Computed values

At the r2SCAN level, Al diffusion along the fcc-Cu (001) Σ5 twist grain boundary (remark: this method missed its lab check; may depend on the cell's width) shows an energy of the Al interstitial/interstitialcy relative to the lowest-energy Al configuration there of 0.61 eV.